Formula & Space group & Method & Remark & Calculated reach of empty surface states into the gap [eV] & Calculated reach of filled surface states into the gap [eV] & Calculated part of the gap that surface states fill [eV] \\
\hline
HgCd3Te4 & P-43m & a search for surface states (r2SCAN+rVV10) & may differ on a face or cut of like energy & 0.00 & 0.00 & 0.00 \\
Sr2MgTeO6 & C2/m & a search for surface states (r2SCAN) & may differ on a face or cut of like energy & 0.32 & 0.13 & 0.45 \\
pyroxene CaZnGe2O6 & - & a search for surface states (r2SCAN) & may differ on a face or cut of like energy & 0.00 & 0.18 & 0.18 \\
Sn3GeO8 & Immm & a search for surface states (r2SCAN) & may differ on a face or cut of like energy & 0.00 & 0.37 & 0.37 \\
CdAlAsSe & R3m & a search for surface states (r2SCAN) & - & 0.00 & 0.00 & 0.00 \\
CuAu-ordered InAlAs2 & P-4m2 & a search for surface states (r2SCAN) & may differ on a face or cut of like energy & 0.10 & 0.02 & 0.12 \\
InV3O9 & C2/c & a search for surface states (r2SCAN) & may differ on a face or cut of like energy; a learned potential puts a cut that couldn't be used 0.12 J/m² lower & 0.16 & 0.41 & 0.57 \\
Sr3Si2As4 & C2/c & a search for surface states (r2SCAN) & - & 0.00 & 0.00 & 0.00 \\
Ag2CdGeTe3Se & Cm & a search for surface states (r2SCAN+rVV10) & may differ on a face or cut of like energy; a learned potential puts a cut that couldn't be used 0.07 J/m² lower; a narrow gap among heavy atoms, without spin-orbit coupling & 0.00 & 0.00 & 0.00 \\
BaAgTeF & P4/nmm & a search for surface states (r2SCAN+rVV10) & - & 0.00 & 0.32 & 0.32 \\
barium bromate & C2/c & a search for surface states (r2SCAN) & may differ on a face or cut of like energy & 0.04 & 0.07 & 0.11 \\
thallium metaphosphate & P-421c & a search for surface states (r2SCAN) & - & 0.01 & 0.03 & 0.04 \\
GaAl2Sb3 & Cc & a search for surface states (r2SCAN) & may differ on a face or cut of like energy & 0.41 & 0.00 & 0.41 \\
chalcopyrite BeSiAs2 & - & a search for surface states (r2SCAN) & may differ on a face or cut of like energy & 0.73 & 0.00 & 0.73 \\
HoInS2 & R-3m & a search for surface states (r2SCAN+rVV10) & 4f levels left out & 0.00 & 0.00 & 0.00 \\
TlBSe3 & Cc & a search for surface states (r2SCAN+rVV10) & - & 0.00 & 0.00 & 0.00 \\